First-principles data

At the r2SCAN+SOC level, V_In^{×} (12-fold site) in tetragonal ZrIrIn5 (P4/mmm) (relative to the pure elements, supercell of 28 atoms) shows an E_form of 0.35 eV.